At the HSE06 level, InAgGa2S4 (I4/m) (remark: doubtful: it includes the strain energy of another functional's geometry) shows an InGaS2–AgGaS2 mixing energy (I4/mcm endmembers as reference) of 24.03 meV/atom.